compound, symmetry, system, experiment, theory, result
AuAg3In2, Pm, -, -, revTPSS, density of states N(E) averaged over approximately E_F ± 0.4 eV 0.296 states/eV per atom
HfTiN2, P-3m1, -, -, DFT (PBE), atomic volume 11 Å³ per atom
MgCuAs, P4/nmm, -, "a = 3.95, c = 6.22 Å (Cu2Sb type)", DFT (PBE), cell parameter a 4.009 Å; lattice parameter c 6.322 Å
(010) ordered NbAs1.5P0.5 surface, Cm, 6.7 Å film, -, optB86b-vdW, calculated energy band gap 0.0 eV